{"compound": "SrCe(AsO4)2", "space_group": "I-4", "method": "r²SCAN", "energy of formation [eV/atom]": -2.38}
{"compound": "NiCu5Al2", "space_group": "Pbam, orthorhombic", "method": "r²SCAN", "mean Bader basin volume (Ni) [Å³]": 14.5, "mean Bader basin volume (Cu) [Å³]": 13.4, "mean Bader basin volume (Al) [Å³]": 6.8}